{"compound": "tetragonal HfTi₂InB", "space_group": "P4/mmm", "method": "DFT-PBEsol", "near-Fermi-level density of states (DOS, window half-width ≈ 0.2 eV) [states/eV per atom]": 0.675, "isotropic shear modulus μ (Hill approximation) [GPa]": 95.89, "Hill-averaged Young's modulus [GPa]": 232.1, "elastic stiffness coefficient c11 [GPa]": 295.5, "elastic stiffness coefficient c12 [GPa]": 58.83, "elastic stiffness coefficient c13 [GPa]": 43.06}
{"compound": "tetragonal TiCuGa₂", "space_group": "P4/mmm", "method": "DFT-r2SCAN", "near-Fermi-level density of states (DOS, window half-width ≈ 0.2 eV) [states/eV per atom]": 0.390, "average electron speed at the Fermi level [10⁵ m/s]": 5.146, "direction-averaged Drude plasma frequency [eV]": 4.713, "bare in-plane plasma frequency ωp,ab [eV]": 4.423, "ħω_p,c [eV]": 5.245, "orientationally averaged ρλ figure of merit [10⁻¹⁶ Ω m²]": 14.01}
{"compound": "orthorhombic Ni₂AgIn₃", "space_group": "Cmmm", "method": "optB88-vdW", "near-Fermi-level density of states (DOS, window half-width ≈ 0.2 eV) [states/eV per atom]": 0.510}
{"compound": "cubic In₃Au₄Sn", "space_group": "Im3̄m", "system": "on the lattice of Mg3Au4Sn", "method": "DFT (LDA)", "near-Fermi-level density of states (DOS, window half-width ≈ 0.2 eV) [states/eV per atom]": 0.381}